Simulation summary

| crystal | symmetry | theory | energy of the lowest plasmon for the best-conducting or the mean polarisation [eV] |
|---|---|---|---|
| LuSc₆Se₈ | Fm-3m | r2SCAN, for the best-conducting or the mean polarisation | 1.93 |
| Cs8O | I4/m | r2SCAN, for the best-conducting or the mean polarisation | 2.41 |